Computed values

Q: What does PBE give for SnGe3Te4 in C2/m (remark: doubtful: the gap is so narrow that the bands may be crossed or inverted)?
A: The calculated smallest direct gap is 0.136 eV.

Task: estimate the LDA result for monoclinic Pb2HgZnS4 in #8.
Answer: calculated smallest direct gap 0.816 eV

Q: What does HSE06@PBE give for rhombohedral Na2NbNO6 in #155 (at 2.5 GPa)?
A: The calculated smallest direct gap is 3.846 eV.

Q: What does PBE0@PBE give for cubic Cs2LiBiBr6 in #225 (under uniaxial strain of +0.5% in the [111] direction)?
A: The calculated smallest direct gap is 4.830 eV.

Q: What does LDA give for sapphire (Al2O3) (at 15 GPa)?
A: The calculated smallest direct gap is 7.067 eV.
Experiment gives Al2O3 (α (corundum), R-3c) at ambient pressure a band gap of 9.0 eV (approximate value).

Q: What does HSE06@PBE give for W2MoO9 in P-3m1 (-1.5% uniaxial strain along [0001])?
A: The calculated smallest direct gap is 2.154 eV.

Task: estimate the PBEsol result for ferroelectric LiTaO3 in #161.
Answer: calculated smallest direct gap 3.777 eV
When it is measured, the smallest direct gap is 4.9 eV (298 K).

Task: estimate the AM05 result for cubic GaN (using the AlN cell parameters).
Answer: calculated smallest direct gap 2.379 eV
In the lab, unstrained GaN (cubic, F-43m) shows a band gap of 3.3 eV.

Task: estimate the HSE06@PBE result for orthorhombic ordered Cd0.8Zn0.2Te in #44 ((001) in-plane biaxial strain of -3%).
Answer: calculated smallest direct gap 1.407 eV
In experiments on Cd0.8Zn0.2Te (alloy, F-43m), the optical gap is 1.57 eV (300 K, transmission cut-on energy, optical transmission).

Task: estimate the HSEsol result for trigonal ordered ZrS1.5Se0.5 in #156.
Answer: calculated smallest direct gap 1.779 eV

Task: estimate the HSE06 result for trigonal WSnS3Se in #156 (remark: doubtful: the step to a band edge, which was taken from another method's bands, may not hold here).
Answer: calculated smallest direct gap 1.741 eV

Q: What does HSE06 give for orthorhombic SrTiO3 in #38 (under uniaxial strain of -0.8% in the [100] direction) (remark: doubtful: the cell may not be fully relaxed)?
A: The calculated smallest direct gap is 3.892 eV.
Measurements on unstrained SrTiO3 (cubic perovskite) find a smallest direct gap of 3.75 eV (298 K, Gamma-Gamma).

Q: What does PBE give for cubic Ti5SiN8 in #216 ((001) in-plane biaxial strain of -1%)?
A: The calculated smallest direct gap is 0.375 eV.

Q: What does GW (G0W0@PBE) give for CuAu-ordered GaAs0.5P0.5?
A: The calculated smallest direct gap is 1.929 eV.
As measured, GaAs0.5P0.5 (alloy, F-43m) has a smallest direct gap of 2.04 eV (polycrystal, 1e+17 carriers per cm³, 300 K, electroreflectance).

Q: What does HSE06@PBE give for hexagonal Ga2AlAs3 in #186?
A: The calculated smallest direct gap is 1.501 eV.

Q: What does HSE06@PBE give for LiGaGe-type LiZnSb (at 1.5 GPa)?
A: The calculated smallest direct gap is 1.036 eV.